First-principles data

| Crystal | Symmetry | Case | Functional | ΔE_O (RPBE) [eV] |
|---|---|---|---|---|
| MnPtSb | F-43m | (111) surface, slab: large | RPBE | 0.62 |